- NbSi2 (niobium disilicide) (P6222), Ag replacing Nb (Ag(Nb)), rich limits set by the pure elements or spontaneous vacancies, ignoring other compounds: PBEsol on r2SCAN geometries (remark: not checked against measurements) solution energy (Nb-rich, Ag from bulk Ag) 3.64 eV, solution energy (Si-rich, Ag from bulk Ag) 1.66 eV
- amorphous InGaO_x (In/Ga = 2/1), In atom (bonded to 6 O at 2.13 to 2.43 Å), defect-free, quenched sample 8: r2SCAN with semicore states (remark: such values missed their lab check, which had only other elements; a learned potential made the glass) quadrupole coupling C_Q of ¹¹⁵In 279 MHz